First-principles data

| Formula | System | Theory | Remark | Result |
|---|---|---|---|---|
| W-substituted Hf0.5Zr0.5O2 in the non-polar orthorhombic Pbcn structure with 12.5% dopant and 6.25% compensating vacancies, both on the cation sublattice | zero external stress, random alloy modelled by one Zr14Hf12W4O64 SQS | HSE06 on r2SCAN+rVV10 geometries | not checked against measurements | computed band-gap energy (counting any defect levels) 4.1 eV |
| single SnTe sheet adopting the SnS crystal structure | ε_zigzag = +4%, armchair axis fixed, relaxed from a polar configuration | DFT-PBEsol | not checked against measurements; it has no polar well | computed band-gap energy 0.4 eV |
| AbC/AcB structure of antiparallel (AP) bilayer SnSe2 | biaxial strain of -2%, stacking sequence read from the bottom up, capital letters denote anions | rev-vdW-DF2 with spin-orbit coupling | not checked against measurements | computed band-gap energy 0.4 eV |
| monoclinic (P21/c) Hf0.5Zr0.5O2 with Mg on 3.12% of the cation sites and compensating vacancies on 1.56% of the O sites | clamped to the polar phase's (111) plane at -1% biaxial strain, in its own lowest orientation, one quasi-random Zr16Hf15MgO63 cell | r2SCAN+rVV10 | not checked against measurements; the monoclinic phase is strongly distorted | computed band-gap energy (counting any defect levels) 4.3 eV |
| layered hexagonal (held flat) GaN with As on 8.33% of the anion sites | stress-free, Ga48N44As4 cell | DFT-r2SCAN | the same calculation in HSE06 missed its lab check | computed band-gap energy (counting any defect levels) 1.4 eV |
| Mo-doped polar orthorhombic (Pca2_1) HfO2 with Mo on 12.5% of the cation sites and compensating vacancies on 6.25% of the cation sites | no applied stress, one quasirandom Hf26Mo4O64 supercell, lowest-energy route found for polarity inversion of 32 f.u., path unconstrained | HSE06 on r2SCAN+rVV10 geometries | the saddle is unconfirmed | computed band-gap energy (at the transition state) 3.6 eV |
| wurtzite Al0.67Sc0.33N with 16.7% Ga on the cation sublattice | (0001) film, +2% biaxial strain, one Al24Sc16Ga8N48 SQS | HSE06 on r2SCAN+rVV10 geometries | this method missed its lab check | computed band-gap energy (counting any defect levels) 4.1 eV |
| Ga-substituted Pbca Hf0.5Zr0.5O2 (antipolar orthorhombic), Ga/(all cations) = 6.25%, compensating O vacancy site fraction = 1.56% | lattice-matched to the polar phase's (001) plane under +2% biaxial strain, own minimum-energy orientation, cation disorder from a single Hf15Zr15Ga2O63 SQS | HSE06 on r2SCAN+rVV10 geometries | not checked against measurements | computed band-gap energy (counting any defect levels) 5.2 eV |